diamond cubic Si [Fd-3m], Au on Si's site next to B on Si's site, charge 0, spin 1, about C1 symmetry, nucleus: Si with 3 Si at 2.34 to 2.37 Å and 1 Au at 2.49 Å, 4.07 Å from the atom with the most spin / hybrid DFT (HSE06) (remark: the ground state is unsure; the isotropic part lacks core polarization) / Si-29 contact hyperfine constant: -65.2 MHz / ²⁹Si anisotropic hyperfine parameter b (with A∥ = a + 2b): -14.7 MHz